{"compound": "Ni2YGe2", "space_group": "I4/mmm", "system": "(100) slab, 8.1 Å thick", "method": "LDA", "work function [eV]": 4.27}
{"compound": "TaNbN2", "space_group": "P-6m2", "system": "(11-20) surface, 8.9 Å film", "method": "LDA", "work function [eV]": 4.29}
{"compound": "W2NbCN2", "space_group": "P-6m2", "system": "(11-20) slab, 4.3 Å thick", "method": "LDA", "work function [eV]": 4.47}
{"compound": "LiBeAs", "system": "(100) film, about 9 Å thick (on the ordered crystal's own axes), with In for the outermost Li", "method": "GGA-PBEsol", "work function [eV]": 4.21}
{"compound": "CoRu", "space_group": "P-3m1", "system": "(10-10) slab, 9.2 Å thick", "method": "GGA-PBEsol", "work function [eV]": 4.63}
{"compound": "InGaBi2", "space_group": "P-4m2", "system": "(001) surface, 9.6 Å film", "method": "vdW-DF-cx", "work function [eV]": 4.49}
{"compound": "CaBi2", "space_group": "Cmcm", "system": "(010) surface, 8.4 Å film", "method": "GGA-PBE", "work function [eV]": 3.40}
{"compound": "Cu3Ni2", "space_group": "C2/m", "system": "(100) slab, 10.8 Å thick", "method": "LDA", "remark": "doubtful", "work function [eV]": 4.88}
{"compound": "β-Sn3N4", "space_group": "P63/m", "system": "(0001) slab, 8.7 Å thick", "method": "GGA-PBE", "work function [eV]": 5.72}
{"compound": "Ni2MgO3", "space_group": "P-3m1", "system": "(10-10) slab, 10.3 Å thick", "method": "PW91", "work function [eV]": 4.43}
{"compound": "hcp Ag", "space_group": "P63/mmc", "system": "(0001) surface, 11.8 Å film", "method": "r2SCAN+D3(BJ)", "work function [eV]": 4.48, "lab value": "Ag (Fm-3m): work function 4.7 eV (photoelectric)"}
{"compound": "Rh", "system": "(111)-oriented film, roughly 11 angstroms thick", "method": "GGA-PBE", "work function [eV]": 5.19}